Formula & System & Method & Remark & ²⁷Al nuclear quadrupole coupling constant (NQCC) [MHz] & net spin within the atom's Voronoi cell [electrons] \\
\hline
alpha-Al$_{2}$O$_{3}$ & silicon replacing aluminum paired with an aluminum vacancy defect (Si$_{\mathrm{Al}}$–Vac$_{\mathrm{Al}}$), charge -1, spin 1/2, about C1 symmetry, nucleus: Al with 6 O at 1.83 to 1.97 Å, 1.87 Å from the atom with the most spin & DD-PBE0 on HSE06 geometries & - & -1.76 & -0.007 \\
wurtzite AlN & interstitial aluminum (Al$_{\mathrm{i}}$), charge +2, spin 1/2, about C3v symmetry, nucleus: Al with 4 N at 1.83 to 2.21 Å and 1 Al at 2.41 Å, 2.41 Å from the atom with the most spin, mean of 3 alike & r2SCAN on HSE06 geometries & this charge is never the stable one & 17.6 & 0.043 \\